Simulation summary

Within r2SCAN meta-GGA, tetragonal Cu2PdCoN [P4/mmm] (-4.5% biaxial strain in the (001) plane, other dimensions held) (remark: doubtful) is found to have a density of states within about 0.2 eV of the Fermi energy of 0.328 states/eV per atom.
monoclinic Ga2ZnHf [C2/m] was studied in r2SCAN meta-GGA, where its a-axis length equals 5.710 Å, its b-axis length equals 5.702 Å, its cell parameter along the c axis equals 3.968 Å, its ρ equals 9.852 g/cm3, its average nearest-neighbor distance equals 2.824 Å and its mean Zn–neighbor distance (12 nearest neighbors) equals 2.838 Å.
Within r2SCAN meta-GGA, AlBN2 [P3m1] (+0.5% biaxial strain in the (0001) plane) is found to have a softest optical mode frequency at q = 0 (negative if unstable) of 318.0 cm-1, a Tr(κL)/3 at room temperature of 18.44 W m-1 K-1, a phonon thermal conductivity κph in the plane normal to c at room temperature of 12.71 W m-1 K-1, a lattice thermal conductivity parallel to c (300 K) of 29.90 W m-1 K-1 and an average lattice thermal conductivity of the isotopically pure crystal at room temperature of 18.55 W m-1 K-1.
orthorhombic Ru2LaGe2N [Fmmm] was studied in HISS+SOC, where its volume per atom equals 17.1 A^3/atom.
Within MACE-MPA-0 (machine-learned potential), TiTaCr4 [F-43m] (+2% biaxial strain in the (110) plane) (remark: without LO-TO splitting) is found to have an ω_max(Γ) of 293 cm-1.
tetragonal ZnCu2Cl4 [I-42m] was studied in PET-OMat-S (machine-learned potential), where its GH equals 9.78 GPa, its E_Hill equals 25.60 GPa, its elastic stiffness coefficient c11 equals 28.65 GPa, its elastic stiffness coefficient c12 equals 16.52 GPa, its elastic stiffness coefficient c13 equals 19.86 GPa and its elastic stiffness coefficient c33 equals 33.25 GPa.
Na2ZnO2 [R-3m] (on the lattice of Na2NiO2) was studied in GGA-PBEsol, where its softest optical mode frequency at q = 0 (negative if unstable) equals 90.00 cm-1.
monoclinic CaC2N2Se2 [C2/c] (+3.6% uniaxial strain along [010]) was studied in HSE06+BSE, where its binding energy Eb of the lowest-energy direct exciton equals 1.039 eV and its refractive index n at 589 nm with electron-hole interaction equals 2.188.
tetragonal SnZr2 [I4/mmm] was studied in PET-OMat-S (machine-learned potential), where its K0 equals 99 GPa.
In4NAs2Sb [I-4] was studied in HSE06 hybrid DFT, where its ΔHf equals -0.10 eV per atom.
Ni2AuAg3 [P4/mmm] was studied in MACE-MPA-0 (machine-learned potential), where its K0 equals 111 GPa.
Within r2SCAN meta-GGA, orthorhombic Ga4As3Bi [Amm2] is found to have a volume per atom of 24.9 A^3/atom.
orthorhombic Pb3S2Se [Cmc2_1] (on the lattice of Hg3S2Se) was studied in GGA-PBEsol, where its average nearest-neighbor distance equals 2.692 Å and its mean bond length between the Pb site and its 4 nearest neighbours equals 2.862 Å.
Within GGA-PBEsol, monoclinic Hg3CdSeS2Te [Cm] is found to have a K0 of 52 GPa.
Within PBEsol+SOC, tetragonal Al3InGd [I4mm] (remark: not the ground state) is found to have a theoretical E_gap of 0.00 eV.
Within HSE06 hybrid DFT, hexagonal ScKO2 [P6_3/mmc] is found to have a theoretical E_gap of 5.49 eV.